Calculated properties

## thermal ALD of Rh on the Rh(111) surface from alternating pulses of [RhCl(CO)2]2 and H2, doses: 10 Pa for 2 s then 100 Pa for 10 s, with 5 s purges
a mean-field microkinetic model on rev-vdW-DF2 (worse than guessing on published processes) results
remark: this model missed its lab check; the model has no sink for the precursor's carbon, so any that stays limits growth; self-limited growth
net Rh loading per cycle at T = 100 °C: 0.15 atoms/nm²